First-principles data

When Dy3CuSiSe7 (space group P63) is calculated with DFT (r2SCAN), the electron density of states mass is 1.1 m_e, the effective density of conduction states at 300 K is 2.9e+19 per cm³, the distance to the next conduction band is 0.44 eV, the hole mass is 1.0 m_e, the hole density of states mass is 1.8 m_e and the effective density of valence states at 300 K is 6.2e+19 per cm³.

When ZnTiVP<sub>3</sub>O<sub>12</sub> (space group #9) is calculated with r2SCAN+U, the formation energy is -2.59 eV per atom.

When Ba2ZnTaO6 (space group Fm-3m) is calculated with hybrid DFT (HSE06), the calculated band gap is 0.00 eV.

We ran hybrid DFT (HSE06) on NbCuBi<sub>2</sub>O<sub>6</sub> (space group #14) and found that its calculated least direct gap is 2.75 eV, its calculated band gap with spin-orbit coupling is 2.19 eV and its calculated least direct gap with spin-orbit coupling is 2.19 eV.

We ran r2SCAN+rVV10 on Ta<sub>4</sub>CsS<sub>8</sub> (space group #166) and found that its resistivity times mean free path along worst axis is 858 ×10⁻¹⁶ Ω m².

We ran DFT (r2SCAN) on SnRuVTi (space group #216) and found that its plasma frequency is 0.38 eV, its rms Fermi velocity is 1.75 ×10⁵ m/s, its resistivity times mean free path is 651 ×10⁻¹⁶ Ω m² and its spin polarisation of current is 31 %.

We ran r2SCAN+rVV10 on NbSe2 (space group R-3m) and found that its reflectance (450 nm) is 21 %, its reflectance (550 nm) is 26 %, its reflectance (633 nm) is 41 % and its reflectance (650 nm) is 44 %.

We ran r2SCAN+rVV10 on Bi2TeSe2 (space group Immm) and found that its hole mass (along b) is 0.22 m_e, its hole mass (along c) is 0.28 m_e and its hole mass (along a) is 0.41 m_e.